Computed values

| Compound | Symmetry | Case | Method | Remark | Surface energy [J/m2] |
|---|---|---|---|---|---|
| monoclinic SrLaTa2O3N3 (010) | #8 | - | r2SCAN meta-GGA | - | 1.5 |
| perovskite GdGaO3 (001) | - | - | r2SCAN meta-GGA | - | 1.5 |
| orthorhombic Y2CrSbO7 (031) | #74 | - | r2SCAN meta-GGA | may be polar | 1.4 |
| hexagonal TmMn6Ga2Sn4 (10-10) | #191 | - | r2SCAN meta-GGA | - | 1.0 |
| orthorhombic MnFe2B4 (110) | #71 | - | r2SCAN meta-GGA | - | 2.0 |
| calcite-type TiBO3 (01-12) | - | - | r2SCAN meta-GGA | - | 1.1 |
| orthorhombic CaIrIn4 (101) | #51 | - | r2SCAN meta-GGA | - | 0.9 |
| tetragonal ordered ZnTe0.5S0.5 (001) | #122 | - | r2SCAN meta-GGA | - | 0.5 |
| tetragonal TbFeB (001) | #129 | - | r2SCAN meta-GGA | - | 0.7 |
| orthorhombic Sr2Pd2Ge (101) | #43 | - | r2SCAN meta-GGA | - | 0.9 |
| orthorhombic LiTaO3 (011) | #62 | - | r2SCAN meta-GGA | - | 0.8 |
| orthorhombic MnFe14Al (021) | #65 | - | r2SCAN meta-GGA | - | 2.3 |
| La6Rh3Pd | P21/m | (10-3) surface | r2SCAN meta-GGA | - | 0.7 |
| L12 Cu3Al (111) | - | - | r2SCAN meta-GGA | - | 1.5 |
| orthorhombic La3GaSe6 (111) | #36 | - | r2SCAN+rVV10 | - | 0.7 |
| YCo2B2C | I4/mmm | (110) surface, no spin | DFT (PBEsol) | - | 2.2 |